{"compound": "Sc₆Ru₃Au₂", "space_group": "Immm, #71", "method": "PBEsol+DMFT", "largest lasting moment of a d shell in the paramagnet [μB]": 0.048, "largest instantaneous moment of a d shell [μB]": 1.427, "mass enhancement of the quasiparticles": 1.027}
{"compound": "NbPd₃Au₅", "space_group": "Imm2, #44", "method": "PBEsol+DMFT", "largest lasting moment of a d shell in the paramagnet [μB]": 0.441, "largest instantaneous moment of a d shell [μB]": 1.818, "mass enhancement of the quasiparticles": 1.159}
{"compound": "WMo₂Se₆", "space_group": "P-6m2, #187", "method": "PBEsol+DMFT", "largest lasting moment of a d shell in the paramagnet [μB]": 0.000, "largest instantaneous moment of a d shell [μB]": 1.758}
{"compound": "C15 NbCr₂", "system": "+2% uniaxial strain along [110]", "method": "PBEsol+DMFT", "largest lasting moment of a d shell in the paramagnet [μB]": 0.280, "largest instantaneous moment of a d shell [μB]": 2.014, "mass enhancement of the quasiparticles": 1.262}
{"compound": "TiBi₂ScO₆", "space_group": "R3, #146", "method": "PBEsol+DMFT", "largest lasting moment of a d shell in the paramagnet [μB]": 0.267, "largest instantaneous moment of a d shell [μB]": 1.253, "mass enhancement of the quasiparticles": 1.322}
{"compound": "HfZrNi₂Si₄", "space_group": "P4mm, #99", "method": "PBEsol+DMFT", "largest lasting moment of a d shell in the paramagnet [μB]": 0.084, "largest instantaneous moment of a d shell [μB]": 0.992, "mass enhancement of the quasiparticles": 1.143}
{"compound": "Hf₂VS₂Se₄", "space_group": "Cm, #8", "system": "+1% biaxial strain in the (001) plane", "method": "PBEsol+DMFT", "largest lasting moment of a d shell in the paramagnet [μB]": 1.223, "largest instantaneous moment of a d shell [μB]": 2.011, "mass enhancement of the quasiparticles": 2.118}
{"compound": "CoAg6Al", "space_group": "P4/mmm", "method": "PBEsol+DMFT", "largest lasting moment of a d shell in the paramagnet [μB]": 1.810, "largest instantaneous moment of a d shell [μB]": 1.919}
{"compound": "CaCoSb₂", "space_group": "P4/nmm, #129", "method": "PBEsol+DMFT", "largest lasting moment of a d shell in the paramagnet [μB]": 0.389, "largest instantaneous moment of a d shell [μB]": 1.393, "mass enhancement of the quasiparticles": 1.538}
{"compound": "Mn₄Co₈ZnIn₃", "space_group": "Pm-3m, #221", "method": "PBEsol+DMFT", "largest lasting moment of a d shell in the paramagnet [μB]": 3.544, "largest instantaneous moment of a d shell [μB]": 3.695}
{"compound": "Ti₃PbO", "space_group": "Pm-3m, #221", "system": "on the lattice of Ti3SnO", "method": "PBEsol+DMFT", "largest lasting moment of a d shell in the paramagnet [μB]": 0.531, "largest instantaneous moment of a d shell [μB]": 1.698, "mass enhancement of the quasiparticles": 1.592}
{"compound": "Fe₇Pd₉", "space_group": "I4/mmm, #139", "system": "+0.5% biaxial strain in the (110) plane", "method": "PBEsol+DMFT", "remark": "not the ground state", "largest lasting moment of a d shell in the paramagnet [μB]": 2.846, "largest instantaneous moment of a d shell [μB]": 2.977}
{"compound": "W2MoSe4Te2", "space_group": "P3m1", "system": "-0.75% biaxial strain in the (0001) plane", "method": "PBEsol+DMFT", "largest lasting moment of a d shell in the paramagnet [μB]": 0.000, "largest instantaneous moment of a d shell [μB]": 1.754}
{"compound": "PdNiGe₂", "space_group": "P2₁/m, #11", "system": "-3.6% uniaxial strain along [001]", "method": "PBEsol+DMFT", "largest lasting moment of a d shell in the paramagnet [μB]": 0.029, "largest instantaneous moment of a d shell [μB]": 0.986, "mass enhancement of the quasiparticles": 1.107}
{"compound": "PtPd₂Ni₆", "space_group": "C2/m, #12", "method": "PBEsol+DMFT", "largest lasting moment of a d shell in the paramagnet [μB]": 0.437, "largest instantaneous moment of a d shell [μB]": 1.050, "mass enhancement of the quasiparticles": 2.346}
{"compound": "C15 TaV₂", "space_group": "Fd-3m, #227", "method": "PBEsol+DMFT", "largest lasting moment of a d shell in the paramagnet [μB]": 0.202, "largest instantaneous moment of a d shell [μB]": 1.869, "mass enhancement of the quasiparticles": 1.164}
{"compound": "Ti₂Cu₃", "space_group": "P4/nmm, #129", "system": "+1.12% shear strain between [100] and [001]", "method": "PBEsol+DMFT", "largest lasting moment of a d shell in the paramagnet [μB]": 0.364, "largest instantaneous moment of a d shell [μB]": 1.697, "mass enhancement of the quasiparticles": 1.381}
{"compound": "IrNi₇", "space_group": "Fm-3m, #225", "system": "-1.5% uniaxial strain along [001]", "method": "PBEsol+DMFT", "largest lasting moment of a d shell in the paramagnet [μB]": 0.452, "largest instantaneous moment of a d shell [μB]": 1.048, "mass enhancement of the quasiparticles": 1.953}
{"compound": "TaCoPtAl", "space_group": "F-43m, #216", "method": "PBEsol+DMFT", "largest lasting moment of a d shell in the paramagnet [μB]": 0.857, "largest instantaneous moment of a d shell [μB]": 1.535, "mass enhancement of the quasiparticles": 1.998}
{"compound": "ScRhGa", "space_group": "Pnma", "method": "PBEsol+DMFT", "largest lasting moment of a d shell in the paramagnet [μB]": 0.022, "largest instantaneous moment of a d shell [μB]": 1.181, "mass enhancement of the quasiparticles": 1.025}
{"compound": "Cu3SeF8", "space_group": "C222", "system": "on the lattice of Cu3TeF8", "method": "PBEsol+DMFT", "largest lasting moment of a d shell in the paramagnet [μB]": 0.000, "largest instantaneous moment of a d shell [μB]": 0.086, "mass enhancement of the quasiparticles": 1.000}
{"compound": "BaRhCoSn₂", "space_group": "P4/nmm, #129", "system": "on the lattice of BaRhIrSn2", "method": "PBEsol+DMFT", "largest lasting moment of a d shell in the paramagnet [μB]": 0.591, "largest instantaneous moment of a d shell [μB]": 1.493, "mass enhancement of the quasiparticles": 1.503}
{"compound": "Co₃CuNi₄", "space_group": "P4/mmm, #123", "system": "on the lattice of Co3CuAl4", "method": "PBEsol+DMFT", "largest lasting moment of a d shell in the paramagnet [μB]": 1.691, "largest instantaneous moment of a d shell [μB]": 1.895}
{"compound": "Co2PtPd", "space_group": "P4/mmm", "system": "+0.5% uniaxial strain along [001]", "method": "PBEsol+DMFT", "largest lasting moment of a d shell in the paramagnet [μB]": 1.797, "largest instantaneous moment of a d shell [μB]": 1.941}